Calculated properties

## a vacancy of Se beside a vacancy of Se across the layer in free-standing monolayer GeSe (puckered)
rev-vdW-DF2 results
remark: the same atoms are lower as another defect; an unsure charge correction; such values missed their lab check
(-/2-) double acceptor level above the valence band: 1.30 eV
(-/2-) double acceptor level below the conduction band: -0.12 eV
CTL (-1/-2) w.r.t. vacuum: -3.41 eV

## OH-terminated amorphous Al₂O₃ (7.2 OH nm⁻²), surface Al atom (bonded to 3 O, and to C of the adsorbate; 0.8 Å below the adsorbate-free surface's top heavy atom) beside intact adsorbed CF2, coverage 0.90 per nm²
HSE06 ΔSCF on r²SCAN+rVV10 geometries results
remark: its lab check passed, but had no case like this; one small patch, and a learned potential made the glass; the surface is metastable, as it has a lower form; its calibration, in a metal, may not carry over; at best metastable, as a reacted form is lower; a bond of the surface opens
Al 2p3/2 core-electron binding energy (CEBE) from the adsorbate-free substrate's vacuum level on a scale anchored to one measured line: 78.79 eV

## rhombohedral AlF₃, C in an interstitial position
hybrid DFT (HSE06) results
dNN(C–F) at q = +2: 1.33 Å
dNN(C–F) at q = 0: 1.29 Å
dNN(C–F) at q = -1: 1.40 Å
dNN(C–F) at q = -2: 1.69 Å

## t-HfO₂ (P42/nmc), clamped to the polar phase's (001) plane at -3% biaxial strain, in its own lowest orientation
r²SCAN+rVV10 results
theoretical density: 10.834 g/cm³
effective IR-active phonon frequency: 186 cm-1

## amorphous mixed oxide of indium, gallium and zinc in the atomic proportions 4:1:1, O atom (bonded to 2 In, 1 Ga and 1 Zn; 2.78 Å from the defect) at an O vacancy holding one H (charge +1; as H on metal; the missing O was bonded to 2 In, 1 Ga and 1 Zn; nearest metals In at 2.1 Å, Ga at 2.1 Å, In at 2.2 Å, Zn at 2.4 Å and Zn at 3.4 Å)
HSE06 on r²SCAN geometries results
remark: such values missed their lab check; a learned potential made the glass; the sign means little, as η is near 1
¹⁷O quadrupole coupling constant (C_Q): -2.56 MHz

## GaN, H in an interstitial position paired with a N monovacancy, net spin 1 μB at charge +1 and 0 μB at charge 0
DFT (r2SCAN) results
remark: one charge is never the lowest (negative U)
ΔQ in the one-dimensional configuration coordinate diagram (+1/0): 3.21 amu^½ Å
largest single-atom relaxation between charge states +1 and 0: 0.44 Å

## dried a-SiO₂ with strained, exposed Si atoms and 1.4 free OH groups per nm², O atom (bonded to C, and to Si of the surface) of intact adsorbed HCOOH, coverage 0.69 per nm²
r²SCAN on r²SCAN+rVV10 geometries results
remark: one small patch, and a learned potential made the glass; the surface is metastable, as it has a lower form; at best metastable, as a reacted form is lower
ground-state Bader charge of O: -1.28 e

## AlN, Al monovacancy paired with O substituting for N, charge 0, spin 1, about Cs symmetry, nucleus: O with 3 Al at 1.82 Å, part of the defect, 3.55 Å from the atom with the most spin
hybrid DFT (HSE06) results
isotropic part of the ¹⁷O hyperfine tensor: 1.28 MHz
¹⁷O anisotropic HFCC A_aniso (A∥ = A_iso + 2A_aniso): 0.13 MHz
oxygen-17 quadrupole coupling constant (QCC): 3.41 MHz
ηQ: 0.02
spin density integrated over the atom's Voronoi cell: -0.001 electrons

## gas-phase reaction Ti(iPr)Cl3 → TiHCl3 + propene
transition-state theory on ωB97M-V//PBE0-D3(BJ) results
remark: not checked against measurements; the saddle lies below the separated products
log10 of the high-pressure-limit unimolecular rate constant k∞ in s⁻¹ at 200 °C: -2.4
log10 of the high-pressure-limit unimolecular rate constant k∞ in s⁻¹ at 300 °C: 0.3
log10 of the high-pressure-limit unimolecular rate constant k∞ in s⁻¹ at 400 °C: 2.2

## reaction MoO2(acac)2* → MoO(acac)2* + O* on Mo(321), acac: acetylacetonate
optB88-vdW//rev-vdW-DF2 results
remark: this method puts whole depositions too far uphill
reaction energy relative to isolated adsorbed species, without coadsorbate interactions: -1.69 eV

## nickeline (NiAs) (P6₃/mmc, #194), r2SCAN structure
DFT (r2SCAN) results
remark: the lattice has imaginary phonons at 295 K in one or more functionals
⟨vF⟩: 7.64 ×10⁵ m/s

## glassy InGaZnO₄, Ga atom (bonded to 4 O; 3.58 Å from the defect) at an O vacancy holding one H (charge +1; as H on metal; the missing O was bonded to 3 In and 1 Ga; nearest metals In at 2.2 Å, Ga at 2.3 Å, In at 2.3 Å, In at 2.7 Å and Ga at 3.6 Å)
LAK on r²SCAN geometries results
remark: such values missed their lab check; a learned potential made the glass
⁷¹Ga quadrupolar coupling constant C_Q: -12.5 MHz

## clean W(110), ordered monolayer of the phosphonic acid C11H25O3P (R-PO(OH)2 → RPO3H* + ½ H2, R = undecyl), 4.72 molecules per nm², 1 per cell
rev-vdW-DF2 results
remark: this kind of calculation missed its lab check; such tilts were far too large
chain tilt θt away from the perpendicular to the surface: 33 degrees

## ZrB₂ (P6/mmm, #191), W substituting for Zr
optB86b-vdW on r²SCAN geometries results
remark: not checked against measurements; may not be converged with the cell's size
dissolution energy of W with elemental bulk W and Zr as reference states: 2.73 eV

## fourth transition state in the aqueous cleavage of the Si-O bond of SiF3-OSiH3 (a cluster model of SiO2) by H3PO4, 3 further explicit waters, etchant at 1 mol/L, associative path; at this point: Si-O breaks and H transfer
ωB97M-V/SMD//B3LYP-D4 results
Wiberg bond index of the Si–O bond to the leaving group: 0.05
net atomic charge of the silicon centre from intrinsic atomic orbitals: 2.01 e
leaving O atom charge (IAO): -0.91 e

## baddeleyite (ZrO₂), N substituting for O, charge +4, at a 3-fold site of O, C1 symmetry, local vibrational mode: the highest of 2
HSE06 at r²SCAN's lattice results
remark: its lab check passed, but had no case like this
ν_harm: 1190 cm-1

## amorphous Si₃N₄ surface with 4.3 NH₂ nm⁻² and 4.3 NH nm⁻², reaction [C4H10O3Si]H* + Ru(EtCp)2 → [C4H10O3Si]Ru(EtCp)* + EtCpH (Ru(EtCp)2 = bis(ethylcyclopentadienyl)ruthenium) at a full inhibitor layer of butyltrihydroxysilane (bound by Si(nBu)(OH)3 + NH2* → SiC4H11O3* + NH3; 3.4 per nm²), less one molecule per cell,, 1.16 nm² cell, gas at 10 Pa
transition-state theory on ωB97M-V//r²SCAN+rVV10 results
remark: not checked against measurements; its edge-sharing tetrahedra may be unusually reactive; one patch of a glass that a learned potential made; the product can fall back, so it assumes a further step that takes 1 s; the reference layer relaxed to a lower form; the slab has a lower form; with estimated vibrations
log10 of the net rate per site in s⁻¹ at 150 °C, ignoring competing reactions: -18.8
log10 of the net rate per site in s⁻¹ at 250 °C, ignoring competing reactions: -14.8
log10 of the net rate per site in s⁻¹ at 350 °C, ignoring competing reactions: -11.8

## homogeneous gas-phase ligand metathesis PtCl₂(CO)₂ + SiH₃N(CH₃)₂ → Pt(N(CH₃)₂)Cl(CO)₂ + SiH₃Cl
CCSD(T)//ωB97X-D3(BJ) results
remark: not checked against measurements
ΔrH(298 K): 33.6 kJ mol⁻¹

## a free-standing (011) film of 8 cation layers cut from polar orthorhombic (Pca21) Hf0.5Zr0.5O2, polar axis c, Hf and Zr in alternate planes, at -1.5% biaxial strain, with 1 × (OH⁻ added on the positive face and H⁺ added on the negative face) per 36 Å² cell
r²SCAN+rVV10 results
remark: not checked against measurements; sensitive to the arrangement of H; the k-mesh can miss a band edge
electron affinity from the bulk CBM at the positive polar surface: 2.65 eV
electron affinity from the bulk CBM at the negative polar surface: 1.72 eV

## fluorinated wurtzite ZnO(0001), with 5.6 bridging F per nm², etch step *ZnF + HCl(g) → *ZnF-Cl + H (on 1 F) (HCl splitting its H-Cl bond), at a site with one O that starts bonded to Zn at 1.94, Zn at 2.01, Zn at 2.04 and Zn at 2.05 Å, 1.08 nm² cell
HSE06-D3(BJ)//r²SCAN+rVV10 results
remark: the polar slab has an unscreened field
theoretical initial thin-slab band gap including surface states: 2.91 eV
HOMO level of the slab before the etch step (E_vac = 0): -7.64 eV
vacuum-aligned LUMO level of the starting slab: -4.73 eV
theoretical thin-slab band gap including surface states with the products adsorbed: 2.94 eV

## Rh (Fm-3m, #225), Ir solute–vacancy exchange jump into a neighboring Rh site, 2.69 Å jump with fractional vector 0, 0.5, 0.5
RPBE + a wind-force scattering model results
remark: the same calculation in r2SCAN missed its lab check; the calculated sign isn't robust; its sign is often wrong in transition metals
electromigration wind-force coefficient K, Z*_wind × ρ, with j parallel to the jump vector (negative = force in the direction of electron flow): 7 μΩ-cm

## hafnon (HfSiO₄), Hf monovacancy, charge -2, atom: O with 1 O at 1.49 Å and 1 Si at 1.70 Å, 1.9 Å from the defect
HSE06 ΔSCF on r²SCAN geometries results
remark: such values missed their lab check
O 1s core-level shift (CLS) referenced to the ideal bulk crystal: 1.61 eV

## an O vacancy in amorphous In-Ga oxide (In:Ga = 1:2), 180-atom sample no. 6, Fermi level at the conduction band minimum, against ½O2
DFT (r2SCAN) results
remark: a learned potential made the glass; not checked against measurements
minimum formation energy among the sites for charge +2: 2.32 eV
minimum formation energy among the sites for charge 0: 2.83 eV

## clean Si(001) 2×1, reaction SiH2I2(g) → SiH2I* + I* (dissociative adsorption; the two halves go to neighbouring atoms of two dimers in one row) at whichever two nearby dimer atoms give the lowest path (bare Si and bare Si), 2.36 nm² cell
r²SCAN+rVV10 results
remark: a state with two lone dangling bonds may have a lower, spin-polarized form
change in zero-point energy from the separated reactants to the product: 0.02 eV

## clean Co(0001), ordered monolayer of the phosphonic acid C8H19O3P (R-PO(OH)2 → RPO3* + H2, R = octyl), 4.76 molecules per nm², 1 per cell
rev-vdW-DF2 results
number of tail bonds in the gauche conformation: 0 per cell
mean molecule–substrate bond count: 6 per molecule
mean O_ads–Co_surf bond length: 2.10 Å

## amorphous Ga2O3, O atom (bonded to 4 Ga; 3.59 Å from the defect) at interstitial H (charge -1; as H on metal; nearest metals Ga at 1.6 Å, Ga at 2.5 Å, Ga at 2.6 Å, Ga at 2.8 Å and Ga at 3.7 Å)
DFT (r2SCAN) results
remark: not checked against measurements; a learned potential made the glass; usually not the lowest form at this charge; includes a lasting rearrangement of the glass; without the cell's charged background, about 0.2 eV higher per unit of positive charge; with the core hole its sign may differ
initial-state oxygen 1s core-electron binding energy minus its mean value in the film without defects: -0.34 eV
initial-state ΔBE(O 1s) vs. the same atom without the defect: -0.21 eV

## the reaction Al(C2H5)Br2* → AlBr2* + C2H5* on Al-terminated Al3Ta(110)
RPBE//rev-vdW-DF2 results
remark: this method puts whole depositions too far uphill
reaction energy relative to isolated adsorbed species, without coadsorbate interactions: 0.44 eV

## gas-phase dissociative electron attachment e⁻ + AlH(NEt2) → Al(NEt2) + H⁻
B2GP-PLYP-D3(BJ)//ωB97X-D3(BJ) results
remark: not checked against measurements
thermodynamic energy threshold E_thr at 0 K: 1.24 eV

## reaction Ni(iPr-dad)* → Ni* + iPr-dad* on Al/Ni-terminated NiAl(110), iPr-dad: 1,4-diisopropyl-1,4-diazabutadiene
optB88-vdW//rev-vdW-DF2 results
remark: the same calculation in rev-vdW-DF2 missed its lab check; only an estimate, as no saddle converged
activation barrier relative to the adsorbed reactant: 0.52 eV

## gaseous ScCl3(C2H4)⁻, doublet, anion of: trichloro(ethylene)scandium
ωB97X-D3(BJ) results
E_ZPE: 1.493 eV

## tmeda adsorbed on Si-terminated NiSi2(111), tmeda: tetramethylethylenediamine
detailed balance with unit sticking on r²SCAN+rVV10//rev-vdW-DF2 results
remark: the same calculation in rev-vdW-DF2 missed its lab check on binding energies
desorption rate constant at 200 °C, log10(k/s⁻¹): 1.9
desorption rate constant at 300 °C, log10(k/s⁻¹): 4.8
desorption rate constant at 400 °C, log10(k/s⁻¹): 6.9

## the aqueous cleavage of the Si-N bond of Si(NH2)3-NHSi(OH)3 (a cluster model of silicon nitride) by water (helped by H3PO4), 3 further explicit waters, etchant at 1 mol/L, associative path
PBE0-D3(BJ)/SMD//B3LYP-D4 results
remark: this method missed its lab check; in ωB97M-V/SMD it lies below a neighboring minimum, so is no barrier from that side
Gibbs free energy change from the isolated reactants to the second transition state (involving 2 H transfers) at 25 °C: -41.1 kJ mol⁻¹
Gibbs energy of the seventh transition state relative to the separated reactants (H transfer, 25 °C): -80.1 kJ/mol